Calculated properties

tetragonal BaTiO3(001) thin film (space group P4mm) with platinum (001) top and bottom electrodes shorted together, 9 cation planes thick, ending in TiO2, fcc Pt strained to fit the film, abrupt single-domain model, polarity named as it started, at the interface that the polarization points toward by r2SCAN+rVV10 (remark: not checked against measurements; the film lost most of its polarization as it relaxed) → areal density of contacts from the film's O to the electrode's Pt 12.7 per nm², shortest length of contacts from the film's O to the electrode's Pt 2.12 Å, mean length of contacts from the film's O to the electrode's Pt 2.12 Å, areal density of contacts from the film's Ti to the electrode's Pt 25.4 per nm², shortest length of contacts from the film's Ti to the electrode's Pt 2.86 Å, mean length of contacts from the film's Ti to the electrode's Pt 2.86 Å